RPBE//rev-vdW-DF2 predicts that the loss of one O atom from adsorbed CHCCCHCO to the Ir(100) surface, leaving CHCCCHC* and O* (remark: not checked against measurements) has a reaction energy (each species adsorbed separately) of 0.52 eV.

HSE06 on r2SCAN geometries predicts that a Zn atom (bonded to 4 O; 2.70 Å from the defect) at interstitial H (charge -1; as H on metal; nearest metals Zn at 1.6 Å, Zn at 1.6 Å, Zn at 2.6 Å, Zn at 2.7 Å and Zn at 2.9 Å) in In-Zn-O in the amorphous phase (In:Zn at. ratio 1:5) (remark: such values missed their lab check; a learned potential made the glass; the structure isn't a minimum in HSE06; usually not the lowest form at this charge; includes a lasting rearrangement of the glass) has a quadrupole coupling C_Q of ⁶⁷Zn of 10.5 MHz.

LDA + Kubo-Greenwood on PBEsol geometries gives fluorine atoms randomly occupying nitrogen lattice sites in cubic TiN in Fm3̄m, cubic (c = 2.9/100 per lattice site, or 6% relative to N sites only, static ions, directional average) a residual resistivity of 35.1 μΩ cm and a residual resistivity per defect concentration of 12 μΩ cm per % of sites.

r2SCAN ΔSCF on r2SCAN+rVV10 geometries gives an Al atom (bonded to 2 C and Cl, and to Ge of the surface) of intact adsorbed AlMe2Cl on clean Ge(100)-p(2×2) with buckled dimers (adsorbed at an areal density of 0.78/nm²) (remark: its lab check passed, but had no case like this; its calibration, in a metal, may not carry over; at best metastable, as a reacted form is lower) a core-level Al 2p3/2 binding energy (from the vacuum level of the adsorbate-free surface, calibrated to one measured line) of 77.68 eV.

r²SCAN gives V on Si's site with added H near the interface of nitrided SiO2 on the polar faces of 4H-SiC (3.1 Å into the 4H-SiC from interface 1, the Si face, (0001), of 4H-SiC against nitrided SiO2) (remark: one site in one model; shallow levels aren't counted) a stable charge with the Fermi level at the VBM of 4H-SiC of 2 e and a stable charge with the Fermi level at the CBM of 4H-SiC of -2 e.

binary-encounter-Bethe (BEB) theory on G0W0 levels//ωB97X-D3(BJ) gives gaseous Pb(OH)2 (name: dihydroxolead) (remark: not checked against measurements; too low, as an outer core shell is left out) a total electron-impact ionization cross section at 100 eV of 8.21 Å², a total electron-impact ionization cross section at 200 eV of 6.64 Å², a total electron-impact ionization cross section at 500 eV of 3.96 Å² and a total electron-impact ionization cross section at 1000 eV of 2.41 Å².

HSE06 ΔSCF gives an added O atom (bonded to 1 H at 0.96 Å and 1 Si at 1.63 Å with an angle of 117°; 0.9 Å into the amorphous SiO2 from the Si0.75Ge0.25/SiO2 interface at the channel's lower face) at a Si dangling bond (backed by two Ge and one O) with added OH (charge 0; 0.4 Å into the amorphous SiO2 from the Si0.75Ge0.25/SiO2 interface at the channel's lower face) in a stack of HfO₂/SiO₂/strained-Si₀.₇₅Ge₀.₂₅(001) stack (Si in-plane lattice parameter) (remark: atoms' shifts narrowly missed their lab check; one small model of the interface; the alloy is an ordered stand-in) a core-level O 1s binding-energy shift (relative to the mean line inside the amorphous SiO2 on the channel's upper face without the defect) of -0.42 eV.

r2SCAN+rVV10 gives the reaction Si-O + NH3 → Si-NH2 + H-O of one molecule with one Si-O bond in amorphous phase of CaMgSi₂O₆ (at the TS of a bond of 1.68 Å taken as typical, attacked Si having 4 O neighbours, leaving O having 2 Si and 1 Ca neighbours at 89° and 124° from the bond) (remark: a learned potential made the glass; other bonds change too; the highest of 2 saddles) a distance from the attacked Si to the leaving O of 2.46 Å, a distance from the attacked Si to the molecule's N of 1.88 Å, a distance from the molecule's N to the transferred H of 1.02 Å and a distance from the leaving O to the transferred H of 1.93 Å.

r²SCAN gives a Ga atom (bonded to 4 O; to 5 O without the defect; 2.37 Å from the defect) at an O vacancy holding one H (charge +1; as H on metal; the missing O was bonded to 1 In and 3 Ga; nearest metals Ga at 1.9 Å, Ga at 1.9 Å, Ga at 2.4 Å, In at 2.7 Å and Ga at 3.2 Å) in In-Ga-O in the amorphous phase (In:Ga at. ratio 1:2) (remark: not checked against measurements; a learned potential made the glass; without the cell's charged background, about 0.2 eV higher per unit of positive charge; with the core hole its sign may differ) an initial-state Ga 1s binding-energy shift (relative to its element's mean in the defect-free film) of 0.42 eV and an initial-state Ga 1s binding-energy shift (relative to the same atom without the defect) of 0.30 eV.

r2SCAN on r2SCAN+rVV10 geometries predicts that a C atom (in C6H18N3Si; bonded to 3 H and N; C-N 1.45 Å) of reacted SiH(NMe2)3 (split into C6H18N3Si (on Pt) and H (on Pt)) on adsorbate-free Pt(111) (adsorbed at an areal density of 0.94/nm²) (remark: other products may be lower) has a Bader charge of C (ground state) of 0.41 e.

r2SCAN+rVV10 predicts that wurtzite GaN with Be on 25% of the cation sites and Ge on 25% of the cation sites (stress-free, one quasi-random Ga24Be12Ge12N48 cell, single domain) (remark: not checked against measurements) has an elastic constant C11 of 373 GPa, an elastic constant C12 of 122 GPa, an elastic constant C13 of 90 GPa, an elastic constant C33 of 412 GPa and an elastic constant C44 of 107 GPa.

r²SCAN predicts that a Sn-for-Zr substitution (Sn_Zr) in monoclinic ZrO₂ (spin magnetic moments of 0 and 1 μB in charge states 0 and -1, respectively) (remark: one charge is never the lowest (negative U); the host also self-traps holes; such values missed their lab check) has an emission width at 0 K (hole capture at charge -1) of 0.60 eV.